Calculated properties

Cd5ZnBr12 (space group C2/m, No. 12) | r²SCAN+rVV10 | mean Bader charge (Cd) 1.08 e | mean Bader charge (Zn) 1.09 e | mean Bader charge (Br) -0.54 e
HfTiNb6 (space group Cmmm) | DFT-r2SCAN | mean Bader charge (Hf) 0.61 e | mean Bader charge (Ti) 0.88 e | mean Bader charge (Nb) -0.25 e